First-principles data

Si-site P in sinoite (disilicon dinitride oxide) (most stable configuration of each charge state) was studied in DD-r2SCAN (remark: not checked against measurements), where its lowest of the three principal elastic dipole components, charge -1, Fermi level pinned to the VBM (positive = lattice dilation) equals -3.1 eV, its second-largest principal value of the elastic dipole tensor Pij at q = -1 with the Fermi level at the valence band edge (positive sign for expansion) equals 6.0 eV and its largest principal value of the elastic dipole tensor in charge state -1 with the Fermi level at the VBM (positive for lattice expansion) equals 14.8 eV.
C in an interstitial position in Ni3Al (trinickel aluminide) in Pm-3m, cubic (CH4 and H2 partial pressures of 1 bar each, compound formation neglected) was studied in RPBE on rescaled r2SCAN geometries (remark: not checked against measurements; run without spin, though r2SCAN would give the crystal moments), where its log₁₀ ceq (dissolved C atoms per host atom, T = 100 °C) equals -4.9.
gaseous GeH(OH) (name: hydrido(hydroxo)germanium) was studied in PBE0-D3(BJ)//ωB97X-D3(BJ) (remark: not checked against measurements), where its vertical ionization potential equals 9.23 eV, its adiabatic ionization potential equals 8.94 eV, its VEA equals 0.46 eV, its adiabatic electron affinity EA_ad equals 0.64 eV and its anion vertical electron detachment energy (VEDE) equals 0.69 eV.
Within rev-vdW-DF2, HCN* on NiSi(010) (Ni/Si termination, cell with b < a < c) is found to have a ΔE_ZPE upon adsorption of 0.08 eV, a net Bader charge of the adsorbate of -1.35 e, a ΔWF on adsorption, 1.16 nm² per adsorbate of -0.03 eV and a maximum harmonic vibrational wavenumber of the adsorbate of 2927 cm^-1.
an N vacancy near the interface of Si3N4 deposited on the polar faces of GaN (3.3 Å into GaN from interface 2, N-face GaN (000-1) / Si3N4, 4-fold Ga coordination) was studied in TASK (remark: one site in one model; the same calculation in HSE06 missed its lab check), where its U_eff (q = +2) equals -0.11 eV, its U_eff (q = +1) equals 2.39 eV and its U_eff (q = 0) equals 0.06 eV.
Within RPBE//rev-vdW-DF2, Mo((CH3)3CN)2Cl adsorbed on Mo(110) (remark: the same calculation in rev-vdW-DF2 missed its lab check; some starts fell apart, so it may be short-lived) is found to have an E_form (ref. Mo(s), CH4(g), NH3(g), HCl(g), H2(g)) of 6.03 eV.
O-site N in ordered Hf0.5Zr0.5O2 in Pc, monoclinic (polar orthorhombic phase, Hf and Zr in alternate (001) planes, charge 0, spin 1/2, on the O site with 2 Hf and 1 Zr at a mean 2.11 Å, about C1 symmetry, nucleus: O with 2 Hf at 2.13 to 2.26 Å and 2 Zr at 2.13 to 2.28 Å, 2.84 Å from the atom with the most spin) was studied in r2SCAN on HSE06 geometries (remark: this charge is never the stable one), where its ¹⁷O NQCC equals -1.22 MHz and its Voronoi atomic spin population ρ equals 0.025 electrons.
Pt adatom on free-standing 1L 1H-MoS2 with a V_Mo + 3V_S defect complex of adjacent sites, cut from the upper face (adatom arriving from the upper side, at its relaxed position) was studied in r2SCAN+rVV10, where its QTAIM charge of Pt equals -0.15 e, its m_Hirshfeld(Pt) equals 0.00 μB, its N↑ − N↓ equals 0 μB, its minimum Pt–S separation equals 2.26 Å and its minimum Pt–Mo separation equals 2.70 Å.
In-site P in InAs (indium arsenide) (charge state +2) was studied in DFT-PBEsol (remark: the host's gap nearly or wholly closes in this functional), where its P self-force constant (same in all directions) equals 9.5 eV/Å².
The reaction [C6H6N]* + Mo(cht)(CO)3 → [C6H6N]Mo(cht)(CO)2* + CO (Mo(cht)(CO)3 = tricarbonyl(cycloheptatriene)molybdenum) at a full inhibitor layer of aniline (bound by aniline + OH* → C6H6N* + H2O; 4.5 per nm²) on a-Al2O3 slab with 7.2 surface OH per nm² (10 Pa gas pressure, 1.11 nm² cell) was studied in transition-state theory on r2SCAN+rVV10 (remark: not checked against measurements; from a constrained structure, not a true saddle; one patch of a glass that a learned potential made; the slab has a lower form; with estimated vibrations), where its Arrhenius activation energy for reaction from the adsorbed state (250 °C) equals 5.77 eV, its log10 of the frequency factor for reaction of the adsorbed molecule in s⁻¹ at 250 °C equals 11.8, its lg(k/s⁻¹) for the reaction starting from the adsorbed state, 250 °C equals -43.8 and its base-10 logarithm of the reactive sticking coefficient, 250 °C equals -57.2.
Within PBEsol + Boltzmann transport with a constant mean free path, the lithium strontium germanide LiSr2Ge3 in Fddd, orthorhombic (r2SCAN-relaxed structure, a < b < c) (remark: the same calculation in r2SCAN missed its lab check; so anisotropic that a polycrystal's value can lie far from the mean) is found to have an ordinary RH at 295 K (H ∥ a, low-field limit, negative if electron-like) of 67.4 ×10⁻¹⁰ m³/C, a low-field ordinary Hall constant at 295 K for a field applied along the b direction (positive if hole-like) of 41.2 ×10⁻¹⁰ m³/C, a weak-field ordinary Hall constant at 295 K for a c-axis field (positive if hole-like) of -68.5 ×10⁻¹⁰ m³/C and an ordinary ⟨RH⟩ (295 K, B → 0, orientation average) of 13.4 ×10⁻¹⁰ m³/C.
A C atom (in C6H16HfN2; bonded to 2 H, N and C; one of 2 alike) of the adsorbed product of the step O-H* + O-Hf(NEtMe)3* → (O)2Hf(NEtMe)2* + HNEtMe (earlier: Hf(NEtMe)4 binds at O-H and loses NEtMe as HNEtMe) on amorphous SiO2 with 4.1 OH per nm² (coverage 0.69 per nm²) was studied in HSE06 ΔSCF on r2SCAN+rVV10 geometries (remark: its lab check passed, but had no case like this; one small patch, and a learned potential made the glass; the surface is metastable, as it has a lower form; the product may have lower forms), where its C 1s core-level binding energy (CLBE, from the surface's pre-adsorption vacuum level, aligned to one measured peak) equals 291.07 eV.
Within DFT-r2SCAN, N in an interstitial position in WO3 (tungsten trioxide) in P2_1/c, monoclinic is found to have a shortest N–O bond length, q = +3 of 1.27 Å, a shortest N–O bond length, q = +1 of 1.20 Å and a shortest N–O bond length, q = 0 of 1.28 Å.
Within binary-encounter-Bethe (BEB) theory on Hartree-Fock orbitals with an ωB97M-V threshold, gaseous Si(SH)4 (name: tetrakis(sulfanyl)silane) (remark: not checked against measurements) is found to have a peak electron-impact TICS of 18.3 Å² and an energy of the electron-impact ionisation cross-section maximum of 62 eV.
BaTiO3 (barium titanate) in P4mm, tetragonal (tetragonal perovskite structure, in shear on (010) along [100], other stresses relaxed) was studied in DFT-r2SCAN (remark: in r2SCAN the structure is unstable, or nearly so, even before it's strained; past the peak, where the crystal may have given way), where its Ba-O bond length (most elongated bond of this type) under a shear strain of 23.2% equals 3.126 Å.
The band of the rock of CH2 bonded to C and Si (mixed with the symmetric Si-O stretch of O bonded to C and Si; 2 modes per cell) at the reacting site after the step Si-H* + Si(nPr)(OMe)3 → Si-Si(nPr)(OMe)2* + MeOH on Si(100)-(2×1) with the dangling bond of each dimer atom saturated by H (simulation cell of 1.2 nm²) was studied in rev-vdW-DF2 (remark: the product may have lower forms), where its harmonic vibrational frequency (intensity-weighted average) equals 677 cm^-1.